DFT results

PET-MAD-S 1.6+D3(BJ) (machine-learned potential) run on AgGaSTe (space group R3m) finished: lowest q = 0 optical phonon frequency ν_opt (minus sign if imaginary) = 40.59 cm⁻¹
DFT (PBEsol) run on ZnHgSSe (space group R3m), with the lattice vectors of CdHgSSe finished: lowest q = 0 optical phonon frequency ν_opt (minus sign if imaginary) = 38.91 cm⁻¹
GFN1-xTB (tight binding) run on Ga₅AlAs₆ (space group C222) finished: lowest q = 0 optical phonon frequency ν_opt (minus sign if imaginary) = 58.71 cm⁻¹
SevenNet-l3i5 (machine-learned potential) run on SrCaHf₂O₆ (space group P4/mmm) finished: lowest q = 0 optical phonon frequency ν_opt (minus sign if imaginary) = -179.3 cm⁻¹
DFT (PBEsol) run on Na₂SiBrI₅ (space group I4mm) finished: lowest q = 0 optical phonon frequency ν_opt (minus sign if imaginary) = -37.03 cm⁻¹
DFT (PBE) run on Ca₂ZrTiO₆ (space group Amm2), with the lattice vectors of Pb₂ZrTiO₆ finished: lowest q = 0 optical phonon frequency ν_opt (minus sign if imaginary) = -73.79 cm⁻¹, mean high-frequency relative permittivity = 4.405, static refractive index n(0) averaged over directions = 2.099
SevenNet-0 (machine-learned potential) run on ScGa₂AlO₆ (space group R3) finished: lowest q = 0 optical phonon frequency ν_opt (minus sign if imaginary) = 155.1 cm⁻¹
r2SCAN+rVV10 run on Cs₂Pb₂Cl₃I₃ (space group P-4m2) finished: lowest q = 0 optical phonon frequency ν_opt (minus sign if imaginary) = -61.30 cm⁻¹
r2SCAN meta-GGA run on Hg₃ZnTe₄ (space group P-4m2), (001) plane strained biaxially by +2.4% finished: lowest q = 0 optical phonon frequency ν_opt (minus sign if imaginary) = 22.81 cm⁻¹
DFT (PBE) run on Cd2SeTe (space group R3m), on the lattice of Hg2SeTe finished: lowest q = 0 optical phonon frequency ν_opt (minus sign if imaginary) = 33.80 cm⁻¹
DFT-LDA run on PbCdSeTe (space group R3m) finished: lowest q = 0 optical phonon frequency ν_opt (minus sign if imaginary) = 67.67 cm⁻¹
DFT (PBEsol) run on hexagonal Li3Sb (space group P63/mmc), on the lattice of Li3Bi finished: lowest q = 0 optical phonon frequency ν_opt (minus sign if imaginary) = 51.24 cm⁻¹, mean high-frequency relative permittivity = 8.357, static refractive index n(0) averaged over directions = 2.891
DFT (PBE) run on LaLuCO (space group R3m) finished: lowest q = 0 optical phonon frequency ν_opt (minus sign if imaginary) = 78.04 cm⁻¹
DFT (PBEsol) run on AuCu3-type YIn₃ (space group Pm-3m) finished: lowest q = 0 optical phonon frequency ν_opt (minus sign if imaginary) = 94.71 cm⁻¹
SevenNet-l3i5 (machine-learned potential) run on SrSn3 (space group Pm-3m) finished: lowest q = 0 optical phonon frequency ν_opt (minus sign if imaginary) = -38.93 cm⁻¹
PET-OMAD-S (machine-learned potential) run on C15 TaV2 (space group Fd-3m), +1.2% biaxial strain in the (001) plane finished: lowest q = 0 optical phonon frequency ν_opt (minus sign if imaginary) = 135.2 cm⁻¹
MACE-MPA-0 (machine-learned potential) run on Sr₂RuSnO₆ (space group I4/m) finished: lowest q = 0 optical phonon frequency ν_opt (minus sign if imaginary) = -70.82 cm⁻¹
SevenNet-0+D3(BJ) (machine-learned potential) run on tetradymite-type Sb₂SeTe₂, +1.5% strain applied along the [11-20] axis finished: lowest q = 0 optical phonon frequency ν_opt (minus sign if imaginary) = 43.06 cm⁻¹
DFT (PBEsol) run on SnSi₂Ge₃ (space group Imm2), under biaxial strain of +2.4% in the (001) plane, other dimensions fixed finished: lowest q = 0 optical phonon frequency ν_opt (minus sign if imaginary) = 67.40 cm⁻¹
DFT (PBE) run on WSiC2 (space group P63mc), -2% biaxial strain in the (0001) plane finished: lowest q = 0 optical phonon frequency ν_opt (minus sign if imaginary) = 59.15 cm⁻¹
DFT (PBEsol) run on Ti₂ZnSn (space group Pmmm), under 1.5 GPa pressure finished: lowest q = 0 optical phonon frequency ν_opt (minus sign if imaginary) = 117.6 cm⁻¹
MACE-MPA-0 (machine-learned potential) run on CaAl₂TiO₆ (space group R32) finished: lowest q = 0 optical phonon frequency ν_opt (minus sign if imaginary) = -342.9 cm⁻¹
MACE-MPA-0 (machine-learned potential) run on Zr2InBiTe2 (space group P-4m2) finished: lowest q = 0 optical phonon frequency ν_opt (minus sign if imaginary) = 58.50 cm⁻¹
SevenNet-l3i5+D3(BJ) (machine-learned potential) run on wurtzite ZnO (space group P6₃mc), (0001) plane strained biaxially by -2.4% finished: lowest q = 0 optical phonon frequency ν_opt (minus sign if imaginary) = 83.00 cm⁻¹